Simulation summary

When a free-standing HfO2 slab (parent phase: non-polar orthorhombic Pbcn, orientation: (101), cation layers: 8) (Miller indices referred to a 4.9 × 5.7 × 5.2 Å cell, clean surface) is calculated with HSE06 on r2SCAN+rVV10 geometries (remark: not checked against measurements; it may have no barrier to the lower form; only metastable), the surface energy (mean of both faces) is 1.64 J/m2, the energy relative to the bulk monoclinic (P21/c) phase is 586.4 meV per cation and the magnitude of the difference between its faces' vacuum levels is 0.00 eV.
When a free-standing (100) film of 2 cation layers cut from antipolar orthorhombic (Pbca) Hf0.5Zr0.5O2 (indexed on a 10.0 × 5.2 × 5.1 Å cell, Hf and Zr in alternate planes, bare) is calculated with LDA on r2SCAN+rVV10 geometries (remark: not checked against measurements; it may have no barrier to the lower form; only metastable), the surface energy (mean of both faces) is 1.88 J/m2, the energy relative to the bulk monoclinic (P21/c) phase is 1586.5 meV per cation and the magnitude of the difference between its faces' vacuum levels is 0.00 eV.
We ran HSE06 on r2SCAN+rVV10 geometries on a (110)-cut slab of alpha-PbO2-type GeO2 (Pbcn) with 2 cationic layers and vacuum on both sides (Miller indices referred to a 4.3 × 5.3 × 4.8 Å cell, clean surface) (remark: not checked against measurements) and found that its surface energy (mean of both faces) is 1.15 J/m2, its energy relative to the bulk rutile (P42/mnm) phase is 701.7 meV per cation, its energy of the crystal that it was cut from relative to the bulk rutile (P42/mnm) phase is 114.9 meV per cation and its magnitude of the difference between its faces' vacuum levels is 0.00 eV.
We ran r2SCAN on r2SCAN+rVV10 geometries on a free-standing (210) film of 4 cation layers cut from brookite (Pbca) TiO2 (indexed on a 9.2 × 5.4 × 5.1 Å cell, with 7 H2O taken up on each face per 73 Å² cell) (remark: the same calculation in r2SCAN+rVV10 missed its lab check) and found that its surface energy (mean of both faces, relative to the crystal and free H2O at 0 K) is -0.56 J/m2 and its energy change from the bare film (per H2O taken up, negative if favorable) is -0.951 eV.
When a slab model of the antipolar orthorhombic Pbca ZrO2 (001) surface (free-standing, 6 cation layers) (10.1 × 5.3 × 5.1 Å cell setting, +3% equibiaxial strain, adsorbate-free) is calculated with r2SCAN on r2SCAN+rVV10 geometries (remark: not checked against measurements; it may have no barrier to the lower form; only metastable), the surface energy (mean of both faces, relative to the equally strained crystal) is 1.56 J/m2, the energy relative to the bulk monoclinic (P21/c) phase without strain is 572.2 meV per cation and the magnitude of the difference between its faces' vacuum levels is 0.01 eV.
When the (501) surface plane of W [Im-3m] (non-reconstructed, misoriented from the (100) plane) is calculated with LDA on rescaled PBEsol geometries (remark: not checked against measurements), the surface energy is 4.30 J/m2. Measurements on W (Im-3m) find a mean surface energy of 2.9 J/m² (crystal-vapor).
When an unsupported 8-cation-layer slab model of the (01-12) surface of α-Al2O3 (corundum, R-3c) (indices referred to a 4.8 × 4.8 × 13.0 Å cell, 1 × (2 N substituting for 3 O) per 24 Å² surface cell on each side) is calculated with PBEsol on r2SCAN+rVV10 geometries (remark: not checked against measurements), the surface energy (mean of both faces, relative to the crystal and free NH3 and H2O at 0 K) is 5.79 J/m2, the energy relative to the bulk α (corundum, R-3c) phase and free NH3 and H2O at 0 K is 1097.6 meV per cation, the energy change from the bare film (per 3 O replaced by 2 N, taking up NH3 and giving off H2O, negative if favorable) is 5.998 eV and the magnitude of the difference between its faces' vacuum levels is 0.00 eV.